Simulation summary

| Compound | Space group | Case | Method | Remark | Result | measured |
|---|---|---|---|---|---|---|
| InSn2Te3 | P-3m1 | - | r²SCAN, for the best-conducting or the mean polarisation | above a zero of ε1 at 0.92 eV that is too damped to count | energy of the lowest-lying plasmon mode for the most conducting or the mean polarization 14.44 eV | - |
| ordered inverse spinel Zn2SnO4 | P4_122 | wavelength: 193, thickness: 2000, diameter: 50, bias: 3, gap: HSE06, bands: semilocal | AMSET (on r²SCAN's bands) | - | photodiode electron mobility μn 238.0 cm2/V·s; μh (photodiode) 7.3 cm2/V·s | - |
| Ca3Ga2Ge3O12 garnet(1 1 0) slab | - | - | DFT (r2SCAN) | - | surface energy γ 1.60 J m-2 | - |
| chalcopyrite AgGaSe2 | I-42d | temperature: 300 | hybrid DFT (HSE06) | - | phonon thermal conductivity in the direction of highest conductivity at room temperature from HSE06 Boltzmann transport calculations 1.24 W/m-K; κL,avg (300 K, isotopically pure, BTE, HSE06) 1.22 W/m-K; τ_4ph⁻¹/τ_tot⁻¹ for heat-carrying phonons at room temperature (HSE06, Boltzmann equation) 26.0 %; thermal-conductivity-weighted median phonon mean free path at room temperature from HSE06 BTE calculations 33.5 nm; lattice thermal conductivity along the a axis at room temperature from the Boltzmann transport equation with HSE06 1.24 W/m-K; lattice contribution to the thermal conductivity along b at room temperature (Boltzmann transport, HSE06 hybrid functional) 1.24 W/m-K | thermal conductivity 1.1 W/(m K) (single crystal, in the basal plane) |